A substitutional S impurity at the Bi site (SBi) in SrZnBiF [P4/nmm, No. 129] (on 1 of 8 sublattice sites) was studied in r²SCAN, where its cell parameter a equals 4.388 Å, its c-axis lattice parameter equals 9.279 Å, its mean distance between the dopant and its 4 nearest neighbours equals 2.564 Å and its relative change in volume per atom equals -1.932 %.
Neutral Mo on the Ga site (MoGa) in MoCoGa [I4mm, No. 107] (relative to the pure elements, supercell of 27 atoms) was studied in GGA-PBEsol, where its defect formation enthalpy ΔH$_f$ equals 1.30 eV.
Neutral Ni on the Ga site (NiGa) in Fe$_2$IrCo$_2$NiGa$_2$ [P$\bar{4}$m2, No. 115] (32-atom supercell) was studied in BEEF-vdW (remark: doubtful), where its total spin moment m$_s$ of the cell equals 35.45 Bohr magnetons.
Within vdW-DF-C09, the (11$\bar{2}$0) surface plane of Co$_3$Ni [R$\bar{3}$m, No. 166] (thickness t = 7.3 Å) (remark: doubtful: it includes the strain energy of another functional's geometry) is found to have a surface formation energy of 3.27 J/m².